First-principles data

| compound | system | functional | remark | log10 of the proton hop rate (s⁻¹) to another O, lowest-barrier hop, charge state +1, 100 °C | log10 of the proton hop rate (s⁻¹) to another O, lowest-barrier hop, charge state +1, 250 °C | log10 of the proton hop rate (s⁻¹) to another O, lowest-barrier hop, charge state +1, 400 °C |
|---|---|---|---|---|---|---|
| interstitial H in amorphous InGaZnO4 of low density (4.75 g/cm³) | mean over sites | DD-PBE0 + transition-state theory with r2SCAN prefactors | a learned potential made the glass; not checked against measurements | 3.2 | 5.8 | 7.4 |